Simulation summary

Crystal; System; Method; Remark; Result
Zr₂Al₂O₇ in non-crystalline form; reaction Al-O + H2 → Al-H + H-O of one molecule with one Al-O bond, at one 1.81 Å bond picked for a low product, with the attacked Al bonded to 5 O, and the leaving O to 2 Al and 1 Zr at angles of 104° and 136° to the bond, in the product; r²SCAN+rVV10; "a learned potential made the glass; other bonds change too; the attacked bond doesn't fully break"; "distance from the attacked Al to the leaving O 2.05 Å; distance from the attacked Al to the molecule's attacking H 1.66 Å; distance from the molecule's attacking H to the transferred H 2.75 Å; distance from the leaving O to the transferred H 0.99 Å"
amorphous HfAl2O5; reaction Al-O + HCl → Al-Cl + H-O of one molecule with one Al-O bond, at one 1.85 Å bond picked as typical, with the attacked Al bonded to 4 O, and the leaving O to 3 Al at angles of 119° and 121° to the bond, in the product; r²SCAN+rVV10; "a learned potential made the glass; other bonds change too; the molecule falls apart with no barrier"; "distance from the attacked Al to the leaving O 3.42 Å; distance from the attacked Al to the molecule's Cl 2.29 Å; distance from the molecule's Cl to the transferred H 1.96 Å; distance from the leaving O to the transferred H 0.98 Å"